Calculated properties

Task: estimate the ωB97M-V//ωB97X-D3(BJ) result for gaseous CH2OMe (name: methoxymethyl radical).
Answer: C 2p AO contribution to the ionized MO (vertical ionization) 71 %, O 2p AO contribution to the ionized MO (vertical ionization) 23 % and r.m.s. radius of the orbital that loses an electron on vertical ionisation 1.3 Å

Task: estimate the ωB97M-V//ωB97X-D3(BJ) result for gaseous AlMe2(acac) (name: (acetylacetonato)dimethylaluminium).
Answer: C 2p AO contribution to the ionized MO (vertical ionization) 68 %, O 2p AO contribution to the ionized MO (vertical ionization) 19 %, C 2s AO contribution to the ionized MO (vertical ionization) 4 % and r.m.s. radius of the orbital that loses an electron on vertical ionisation 2.4 Å

Q: What does ωB97M-V//ωB97X-D3(BJ) give for gaseous InMe3 (name: trimethylindium (TMIn))?
A: The C 2p AO contribution to the ionized MO (vertical ionization) is 76 %, the In 5p AO contribution to the ionized MO (vertical ionization) is 11 %, the H 1s AO contribution to the ionized MO (vertical ionization) is 6 %, the C 2s AO contribution to the ionized MO (vertical ionization) is 4 % and the r.m.s. radius of the orbital that loses an electron on vertical ionisation is 2.0 Å.

Q: What does ωB97M-V//ωB97X-D3(BJ) give for gaseous Hacnac (name: 4-methylamino-3-penten-2-one)?
A: The C 2p AO contribution to the ionized MO (vertical ionization) is 53 %, the N 2p AO contribution to the ionized MO (vertical ionization) is 28 %, the O 2p AO contribution to the ionized MO (vertical ionization) is 13 %, the H 1s AO contribution to the ionized MO (vertical ionization) is 4 % and the r.m.s. radius of the orbital that loses an electron on vertical ionisation is 1.8 Å.

Q: What does ωB97M-V//ωB97X-D3(BJ) give for gaseous IrCp(CO)(PH3) (name: carbonyl(cyclopentadienyl)(phosphine)iridium)?
A: The C 2p AO contribution to the ionized MO (vertical ionization) is 47 %, the Ir 5d AO contribution to the ionized MO (vertical ionization) is 34 %, the O 2p AO contribution to the ionized MO (vertical ionization) is 7 %, the H 1s AO contribution to the ionized MO (vertical ionization) is 6 %, the proportion of the orbital losing an electron on vertical ionization that is not described by the free atoms' occupied shells is 4 % and the r.m.s. radius of the orbital that loses an electron on vertical ionisation is 2.1 Å.

Task: estimate the ωB97M-V//ωB97X-D3(BJ) result for gaseous In(vinyl) (name: vinylindium).
Answer: C 2p AO contribution to the ionized MO (vertical ionization) 31 %, In 5s AO contribution to the ionized MO (vertical ionization) 27 %, In 5p AO contribution to the ionized MO (vertical ionization) 25 %, H 1s AO contribution to the ionized MO (vertical ionization) 7 %, C 2s AO contribution to the ionized MO (vertical ionization) 6 % and proportion of the orbital losing an electron on vertical ionization that is not described by the free atoms' occupied shells 4 %

Task: estimate the ωB97M-V//ωB97X-D3(BJ) result for gaseous PdCp(OH) (name: (cyclopentadienyl)(hydroxo)palladium) (remark: a ground state's spin is unsure).
Answer: C 2p AO contribution to the ionized MO (vertical ionization) 47 %, Pd 4d AO contribution to the ionized MO (vertical ionization) 35 %, O 2p AO contribution to the ionized MO (vertical ionization) 12 %, proportion of the orbital losing an electron on vertical ionization that is not described by the free atoms' occupied shells 4 % and r.m.s. radius of the orbital that loses an electron on vertical ionisation 1.9 Å

Task: estimate the ωB97M-V//ωB97X-D3(BJ) result for gaseous AlMe2(vinyl) (name: dimethyl(vinyl)aluminium).
Answer: C 2p AO contribution to the ionized MO (vertical ionization) 69 %, H 1s AO contribution to the ionized MO (vertical ionization) 14 %, Al 3p AO contribution to the ionized MO (vertical ionization) 9 %, C 2s AO contribution to the ionized MO (vertical ionization) 6 % and r.m.s. radius of the orbital that loses an electron on vertical ionisation 2.0 Å

Q: What does ωB97M-V//ωB97X-D3(BJ) give for gaseous InMe3(py) (name: trimethyl(pyridine)indium)?
A: The C 2p AO contribution to the ionized MO (vertical ionization) is 76 %, the In 5p AO contribution to the ionized MO (vertical ionization) is 10 %, the H 1s AO contribution to the ionized MO (vertical ionization) is 5 %, the C 2s AO contribution to the ionized MO (vertical ionization) is 5 % and the r.m.s. radius of the orbital that loses an electron on vertical ionisation is 2.1 Å.

Q: What does ωB97M-V//ωB97X-D3(BJ) give for gaseous SiH3(CH2tBu) (name: (neopentyl)silane)?
A: The C 2p AO contribution to the ionized MO (vertical ionization) is 64 %, the H 1s AO contribution to the ionized MO (vertical ionization) is 16 %, the Si 3p AO contribution to the ionized MO (vertical ionization) is 16 % and the r.m.s. radius of the orbital that loses an electron on vertical ionisation is 2.0 Å.

Q: What does ωB97M-V//ωB97X-D3(BJ) give for gaseous AlMe2(OMe) (name: methoxodimethylaluminium)?
A: The C 2p AO contribution to the ionized MO (vertical ionization) is 61 %, the O 2p AO contribution to the ionized MO (vertical ionization) is 21 %, the H 1s AO contribution to the ionized MO (vertical ionization) is 6 %, the Al 3p AO contribution to the ionized MO (vertical ionization) is 4 % and the r.m.s. radius of the orbital that loses an electron on vertical ionisation is 2.1 Å.

Task: estimate the ωB97M-V//ωB97X-D3(BJ) result for gaseous GaMe2(OAc) (name: (acetato)dimethylgallium).
Answer: C 2p AO contribution to the ionized MO (vertical ionization) 77 %, Ga 4p AO contribution to the ionized MO (vertical ionization) 10 %, H 1s AO contribution to the ionized MO (vertical ionization) 6 % and r.m.s. radius of the orbital that loses an electron on vertical ionisation 2.0 Å